First-principles data

compound, space group, theory, remark, Hf3PdCu2Zn3–Sc3PdCu2Zn3 mixing energy (P-62m endmembers as reference) [meV atom⁻¹]
HfSc2PdCu2Zn3, Amm2, r²SCAN, doubtful: it includes the strain energy of another functional's geometry, 2.518